DFT results

compound & space group & system & functional & remark & phononic thermal conductivity k$_{ph}$ at 200 K [W/mK] & phononic thermal conductivity k$_{ph}$ at 400 K [W/mK] & phononic thermal conductivity k$_{ph}$ at 600 K [W/mK] \\
\hline
zinc-blende GeSi & F-43m & interstitial Cr, ordered model, charge +1, 5 unpaired electrons, no free-carrier scattering, 1e20 defects/cm³ & HSE06 (partly with r²SCAN force constants) + T-matrix and Boltzmann transport & the same calculation in r2SCAN missed its lab check on dopants that give free carriers; leaves out scattering by the defect's spin or reorientation; the real, disordered material conducts heat much less well & 94.1 & 52.6 & 38.6 \\